Computed values

methylated amorphous SiO2 (a model of SiOCH), with 2.8 Si-CH3 and 1.4 OH per nm², imidazole adsorbed, 1.45 nm² cell, gas at 10 Pa by transition-state theory on optB88-vdW//r²SCAN+rVV10 (remark: not checked against measurements; one patch of a glass that a learned potential made; the slab may have a lower form) -> lg θeq for molecular adsorption at 250 °C, with no reactions considered -2.4
bare Ru(0001) surface, RuO4 adsorbed on a full inhibitor layer of N,N-dimethylaniline (bound by PhNMe2 → C8H10N* + ½ H2; 1.9 per nm²), less one molecule per cell,, cell footprint 1.57 nm², gas pressure set to 10 Pa by transition-state theory on optB88-vdW//r²SCAN+rVV10 (remark: not checked against measurements; with estimated vibrations) -> lg θeq for molecular adsorption at 250 °C, with no reactions considered 0.0
amorphous Si3N4 with 4.3 NH2 and 4.3 NH per nm², bis(tert-butylimido)bis(dimethylamido)molybdenum adsorbed on a full inhibitor layer of acetylacetone (enol) (bound by Hacac + NH2* → C5H7O2* + NH3; 3.4 per nm²), 1.16 nm² cell, gas at 10 Pa by transition-state theory on rev-vdW-DF2//r²SCAN+rVV10 (remark: not checked against measurements; crowded by its periodic images; one patch of a glass that a learned potential made; the slab has a lower form; with estimated vibrations) -> lg θeq for molecular adsorption at 250 °C, with no reactions considered -9.2
bare W(110) surface, benzenethiol adsorbed, cell footprint 1.13 nm², gas pressure set to 10 Pa by transition-state theory on r²SCAN+rVV10 -> lg θeq for molecular adsorption at 250 °C, with no reactions considered 0.0